DFT results

Task: estimate the PBEsol result for a single Ru adatom on the Cu_0.75Ir_0.25 top layer of Cu(100) (remark: not checked against measurements; the adatom is metastable, as it's lower once it enters or rearranges the surface; the added element's arrangement is assumed).
Answer: Ea for hopping along the fast-diffusion direction 1.117 eV and Ea (exchange mechanism, adatom with surface atom) 0.504 eV

Task: estimate the rev-vdW-DF2 result for adsorbed CH₃CCHCCH₂ on Si-terminated NiSi₂(111).
Answer: minimum adsorbate–surface C–Si distance 1.88 Å, minimum adsorbate–surface C–Ni distance 2.09 Å and longest carbon-carbon bond length in the adsorbate 1.53 Å

Q: What does HSE06 give for Fe on Hf's site in monoclinic HfO2 in P21/c (in its lowest form at each charge) (remark: the spin is unsure; the supercell may bias an open shell's anisotropy; not checked against measurements)?
A: The dE_f/dε for biaxial strain in the (001) plane, tension positive, q = 0 is 111 meV/% and the strain derivative of the defect formation energy under uniaxial tension along [100], charge state 0 is 21 meV/%.

Q: What does transition-state theory on HSE06-D3(BJ)//r2SCAN+rVV10 give for the reaction O-H* + Ru(dmbd)(CO)3 → O-Ru(CO)3(dmbd·H)* (Ru(dmbd)(CO)3 = tricarbonyl(2,3-dimethylbutadiene)ruthenium) at a full inhibitor layer of bis(dimethylamino)dimethylsilane (bound by SiMe2(NMe2)2 + H* → SiC4H12N* + C2H7N; 0.7 per nm²) on methylated amorphous SiO2 (a model of SiOCH), with 2.8 Si-CH3 and 1.4 OH per nm² (1.45 nm² cell, gas at 10 Pa) (remark: not checked against measurements; one patch of a glass that a learned potential made; the slab may have a lower form; with estimated vibrations)?
A: The log10(k/s⁻¹) from the adsorbed state at 250 °C is -19.3.

Task: estimate the r2SCAN result for Cr diffusion along the Σ7 (321)[-111] symmetric tilt grain boundary in fcc Au (remark: this method missed its lab check; may depend on the cell's width).
Answer: activation energy for diffusion along [1-45] (including any defect formation energy) 0.93 eV, activation energy difference relative to bulk diffusion, along the easiest direction -0.40 eV and activation energy of the triple product sδD_gb minus that of bulk diffusion (easiest direction) -0.40 eV

Q: What does PBEsol ΔSCF on r2SCAN+rVV10 geometries give for a surface Si atom (bonded to 4 Ni and Si, and to B of the adsorbate; 0.2 Å above the adsorbate-free surface's top heavy atom) beside intact adsorbed BCl3 on bare, unpassivated NiSi(010) (space group No. 62, Pnma setting, b shortest) (coverage = 0.89/nm2) (remark: its lab check passed, but had no case like this; the thin slab distorts; the surface is metastable, as it has a lower form; at best metastable, as a reacted form is lower)?
A: The Si 2p3/2 core-level binding energy relative to EF (calibrated against one experimental peak) is 99.24 eV and the Si 2p3/2 CLS relative to the substrate component is -0.53 eV.

Task: estimate the r2SCAN result for Ti-vacancy-assisted migration of Ti-site Si in hexagonal close-packed titanium (path: the lowest for long-range travel within one plane) (remark: a rival form or path lies close; the same calculation in PBEsol missed its lab check).
Answer: activation volume for migration (positive when the barrier increases with pressure) 2.6 Å³, rate of change of the diffusion barrier with equibiaxial tensile strain in the (001) plane -95 meV/%, lowest (signed) strain coefficient of the migration energy among orientations, under uniaxial tension along [100] -64 meV/% and highest change in migration barrier per unit tensile strain over all orientations, uniaxial stress along [100] 38 meV/%

Task: estimate the r2SCAN result for Ca-Zr co-doped wurtzite AlN with 8.33% Ca and 8.33% Zr on the cation sites (no applied stress, one SQS realization with cell contents Al₄₀Ca₄Zr₄N₄₈, uniformly poled (one domain)) (remark: not checked against measurements).
Answer: piezoelectric stress coefficient e33 1.68 C m⁻², piezoelectric stress coefficient e31 -0.63 C m⁻², piezoelectric stress coefficient e15 -0.35 C m⁻² and effective piezoelectric stress coefficient e31,f of a clamped film -1.29 C m⁻²

Q: What does r2SCAN-D4//ωB97X-D3(BJ) give for the gas-phase dissociative electron attachment e⁻ + Cu(nacnac)(NH3) → Cu(NH3) + nacnac⁻ (nacnac: N,N'-dimethyl-2,4-pentanediiminato) (remark: not checked against measurements)?
A: The thermochemical threshold Eth(0 K) is 2.09 eV.

Q: What does r2SCAN ΔSCF on r2SCAN+rVV10 geometries give for a surface Ta atom (bonded to 10 Ta, and to 2 O and C of the adsorbate; level with the adsorbate-free surface's top heavy atom) beside reacted acetic acid (split into C2H3O (on Ta) and OH (on Ta)) on adsorbate-free Ta(110) (coverage = 0.81/nm2) (remark: other products may be lower)?
A: The Ta 4f7/2 core-level binding energy relative to EF (calibrated against one experimental peak) is 22.38 eV, the Ta 4f7/2 CLS relative to the substrate component is 0.81 eV, the Ta 4f7/2 XPS shift due to initial-state effects, measured from the substrate's own peak is 0.86 eV and the final-state component of the Ta 4f7/2 CLS (referenced to the substrate line) is -0.05 eV.

Task: estimate the ωB97M-V//PBE0-D3(BJ) result for the gas-phase reaction TaHCl4 → TaCl3 + HCl (remark: not checked against measurements; spin-contaminated; a ground state's spin is unsure).
Answer: enthalpy change of the reaction at 298 K 223.0 kJ mol⁻¹, reaction free energy at 298 K and 1 bar 179 kJ mol⁻¹, reaction free energy at 500 K and 1 bar 150 kJ mol⁻¹ and reaction free energy at 700 K and 1 bar 121 kJ mol⁻¹

Task: estimate the r2SCAN+rVV10//rev-vdW-DF2 result for CO on Al-terminated RuAl(100) with 5.6 I atoms per nm² preadsorbed (surface cell area 1.07 nm²) (remark: the same calculation in rev-vdW-DF2 missed its lab check on clean surfaces; the surface itself rearranges).
Answer: adsorption energy (negative values indicate binding) -1.18 eV and change in adsorption energy relative to the clean surface (positive = weaker binding) -0.32 eV

Task: estimate the CCSD(T)//ωB97X-D3(BJ) result for the gas-phase dissociation SiMeCl → SiMe + Cl (remark: not checked against measurements).
Answer: bond dissociation energy D_0 4.50 eV

Q: What does transition-state theory on ωB97M-V//r2SCAN+rVV10 with a CCSD(T) cluster correction give for the reaction GeH4(g) + H* → GeH3* + H2(g) (exchange with a surface group; the two bonds swap partners) at a surface Si atom on biaxially strained H-covered Si(001)-(2×1), ε = −3.0% (2.22 nm² surface cell) (remark: not checked against measurements; a lower path may exist)?
A: The log10(rate/s⁻¹) per free site from the gas at 1 Torr, 400 °C is -17.4, the log10(rate/s⁻¹) per free site from the gas at 1 Torr, 600 °C is -12.5, the log10(rate/s⁻¹) per free site from the gas at 1 Torr, 800 °C is -9.4, the log10(rate/s⁻¹) per free site from the gas at 1 Torr, 1000 °C is -7.2 and the log10 k_ads→TS (k in s⁻¹) at 400 °C is -9.8.

Task: estimate the ωB97M-V/SMD//B3LYP-D4 with 12 explicit outer waters result for the reaction [VO(H₂O)₅]²⁺(aq) + F⁻(aq) ⇌ [VOF(H₂O)₄]⁺(aq) + H₂O (remark: this method missed its lab check; the method's mean absolute error on like measurements is 1.8 log units; a structure keeps a stray imaginary mode).
Answer: decadic logarithm of the complexation constant at 25 °C 5.3 and ΔrG° at 25 °C -30.2 kJ mol⁻¹

Q: What does B3LYP-D4/C-PCM give for TS2 of Si-N scission by HF(aq) (silicon nitride modeled as the cluster Si(NH₂)₃-NHSiF₃) (3 further explicit waters, etchant at 1 mol/L, associative path; at this point: 2 H transfers)?
A: The Si(central)–N(leaving) bond length is 1.745 Å and the imaginary frequency (absolute value) is 827 cm⁻¹.